DFT results

- InGa5N5Sb in P3m1, P substituting for N (site 3 of 5), 1 in 15: DFT-PBEsol density of states within about 0.4 eV of the Fermi level 0.121 states/eV per atom
- Hf3Zr2S8Te2 in P-3m1, P substituting for S (site 1 of 4), 1 in 32: DFT (LDA) density of states within about 0.4 eV of the Fermi level 0.195 states/eV per atom
- TiTaNbMo<sub>6</sub> in Fmm2, orthorhombic, Hf<sub>Nb</sub> defect, 1/4 substitution: N12 density of states within about 0.4 eV of the Fermi level 0.771 states/eV per atom
- Mo<sub>2</sub>Cr<sub>3</sub>Fe in R-3m, rhombohedral, neutral Va<sub>Cr</sub> defect, supercell size: 24 atoms: DFT (r2SCAN) (remark: doubtful) density of states within about 0.4 eV of the Fermi level 1.032 states/eV per atom, spin polarisation near the Fermi level 0.09 %, net spin moment of the cell 8.572 μB, largest spin moment on one atom 2.186 μB